Crystal; Symmetry; Method; Result
CsRbCdBe2O4; Cm; DFT-PBEsol; m_e* 0.38 m₀
Be₂SnSiP₄; I-4; DFT-PBEsol; average volume per atom 17.9 Å³/atom